Computed values

GGA-PBE run on Hg2P3Cl (#15), (001) facet, film thickness 7.5 Å finished: ionization potential = 5.25 eV
HSE06 hybrid DFT run on Au2SO4 (Fddd), sheet, 4 layers finished: ionization potential = 6.23 eV
HSE06@PBE run on wurtzite CdSe (P63mc), (10-10) surface, 14.9 Å film finished: ionization potential = 6.21 eV; vs measured: CdSe (wurtzite, P63mc): ionisation energy = 6.62 eV (photothreshold)
TPSS run on BN (#42), two-dimensional (2D) nanosheet, 5L finished: ionization potential = 5.83 eV
HSE06@PBE run on Al5PAs3Sb (Cm), (010) surface, 6.1 Å film finished: ionization potential = 5.65 eV
HSE06 hybrid DFT run on SnPtTe4, (110) film, about 11 Å thick ({100} on the underlying cubic axes), with Ti for the outermost Pt finished: ionization potential = 5.38 eV
HSE06@PBE run on antifluorite Na2S, (110) facet, film thickness 9.3 Å finished: ionization potential = 5.31 eV
r2SCAN+D4 run on BiSb3Te6 (#6), two-dimensional (2D) nanosheet, 1 monolayer finished: ionization potential = 5.15 eV
DFT-LDA run on diamond cubic Si (Fd-3m), (001) surface, 4.1 Å film, hydrogen-capped finished: ionization potential = 5.68 eV
HSE06@PBE run on CdI2-type MgBr2, two-dimensional (2D) nanosheet, 2L finished: ionization potential = 8.12 eV
HSE06 hybrid DFT run on monoclinic Cu2GeS3 (Cc), (010) surface, 16.7 Å film finished: ionization potential = 5.78 eV
vdW-DF-C09 run on Al3P2As (#119), (100) facet, film thickness 5.9 Å finished: ionization potential = 5.42 eV
GGA-PBEsol run on tetragonal GeO2, (110) facet, film thickness 6.3 Å finished: ionization potential = 8.08 eV
PBE+D3(BJ) run on BiSbTe3 (#10), two-dimensional (2D) nanosheet, 1 monolayer finished: ionization potential = 5.10 eV
DFT-LDA run on thenardite (Na2SO4), (010) facet, film thickness 7.3 Å finished: ionization potential = 6.41 eV
r2SCAN meta-GGA run on cassiterite (SnO2), (001) facet, film thickness 4.8 Å finished: ionization potential = 6.48 eV; vs measured: SnO2 (P42/mnm): ionisation energy = 7.9 eV
PBE+D3(BJ) run on WSTe (#186), two-dimensional (2D) nanosheet, 2L (remark: doubtful) finished: ionization potential = 3.14 eV
GGA-PBE run on Ga2SeS, sheet (remark: doubtful) finished: ionization potential = 5.91 eV
HSE06@PBE run on CdZn2Se3 (P63mc), (10-10) surface, 10.6 Å film finished: ionization potential = 6.14 eV
DFT-LDA run on anatase HfO2, (110) facet, film thickness 5.7 Å finished: ionization potential = 7.08 eV
HSEsol run on SnPbSTe (#160), (11-20) facet, film thickness 8.8 Å finished: ionization potential = 4.98 eV
PBE+D3(BJ) run on Sb2Te3 (#62), two-dimensional (2D) nanosheet, 1 monolayer finished: ionization potential = 4.80 eV
HSE06@PBE run on 4H-SnS2, two-dimensional (2D) nanosheet, 1 monolayer finished: ionization potential = 7.31 eV; vs measured: SnS2 (P-3m1): ionisation energy = 6.44 eV (single crystal, 300 K, slight surface contamination, possible band bending, XPS)
GGA-PBE run on 2H-SiC (#186), (11-20) facet, 4.6 Å slab, dangling bonds saturated with H finished: ionization potential = 5.48 eV
GGA-PBE run on Ca2NCl (P-3m1), (11-20) surface, 3.6 Å film finished: ionization potential = 2.72 eV
GGA-PBE run on rock-salt LiCl (Fm-3m), (001) surface, 10.3 Å film finished: ionization potential = 7.11 eV
rev-vdW-DF2 run on wurtzite ZnSe (P63mc), (10-10) surface, 6.9 Å film finished: ionization potential = 5.76 eV; vs measured: ZnSe (F-43m): ionisation energy = 6.76 eV
PBE+D3(BJ) run on Bi2O2BrCl (#74), two-dimensional (2D) nanosheet, 1 monolayer finished: ionization potential = 7.29 eV
LAK run on MgTe (#186), (10-10) facet, film thickness 11.8 Å finished: ionization potential = 5.89 eV
PBE+D3(BJ) run on LiGaS2 (#164), (10-10) facet, film thickness 18.3 Å finished: ionization potential = 6.25 eV
r2SCAN+D3(BJ) run on stishovite (SiO2), (100) facet, film thickness 12.7 Å finished: ionization potential = 9.04 eV; vs measured: SiO2 (amorphous): ionisation energy = 9.4 eV
GGA-PBEsol run on Al2PAs (#156), (11-20) facet, film thickness 11.8 Å finished: ionization potential = 5.52 eV